Calculated properties

HSE06 hybrid DFT gives Sc on Hf's site next to Zr on Hf's site in monoclinic HfO2 [P21/c] (charge +1, spin 1, about C1 symmetry, nucleus: O with 3 Hf at 2.04 to 2.21 Å, 2.63 Å from the atom with the most spin) a principal component of A(¹⁷O) with the smallest absolute value of -0.74 MHz, a ¹⁷O HFC principal value A<sub>ii</sub> (second largest in magnitude) of -1.70 MHz, a ¹⁷O A-tensor eigenvalue of largest magnitude of -21.2 MHz and a core correction A<sub>1c</sub> to the ¹⁷O Fermi-contact hyperfine coupling of 5.87 MHz.